| crystal | system | theory | remark | result |
|---|---|---|---|---|
| near-interface O vacancy with 2 N substituted for 2 O beside it, for amorphous Al2O3 on amorphous In3GaZn2O8 | 0.4 angstroms inside the In3GaZn2O8 (amorphous) from interface 1 | TASK | one site in one model; a metastable level in HSE06; the glass itself may hold the carrier; involves a charge at which two N have bonded as N2 or its anion; includes a wider rearrangement of the stack; an unsure charge correction; the same calculation in HSE06 missed its lab check | trap energy ET − EV for the +5/+4 transition, with respect to the a-In3GaZn2O8 valence band 1.13 eV |
| gallium substituting for hafnium near the interface of amorphous HfO2 on amorphous In3GaZn2O8 | within a-In3GaZn2O8, 0.1 Å beyond interface 1, first shell of 6 O | TASK | one site in one model; a metastable level in HSE06; the glass itself may hold the carrier; involves a charge at which the stack's own anions bond to each other; the same calculation in HSE06 missed its lab check | trap energy ET − EV for the +1/0 transition, with respect to the a-In3GaZn2O8 valence band 0.52 eV |